Computed values

[r²SCAN+rVV10] SiH₃(NiPr₂) adsorbed on Cl-terminated Ge(100)-(2×1) with one Cl per dimer atom, non-dissociative adsorption, θ = 0.78 nm⁻² (remark: at best metastable, as a reacted form is lower in r2SCAN+rVV10): shortest nonbonded distance from adsorbate Si to surface Cl = 3.49 Å, largest change in Si-H bond length on adsorption = -0.013 Å, largest change in Si-N bond length on adsorption = 0.011 Å